We ran LDA on InGaF6 (R-3) and found that its energy of formation is -2.76 eV per atom.
When NbMoSi2 (P3m1) is calculated with mBEEF (remark: doubtful: it includes the strain energy of another functional's geometry), the energy of formation is -0.23 eV per atom.
We ran PET-OMat-S (machine-learned potential) on BeZn2HgTe4 (P-42m) and found that its energy of formation is -0.34 eV per atom.
We ran SevenNet-l3i5 (machine-learned potential) on Tl2AlGaS4 (I-42m) and found that its energy of formation is -0.72 eV per atom.